Calculated properties

| Compound | Symmetry | Theory | Theoretical bandgap energy [eV] |
|---|---|---|---|
| orthorhombic Al2 Ge1 Mn2 Si1 | Imma | HSE | 0.00 |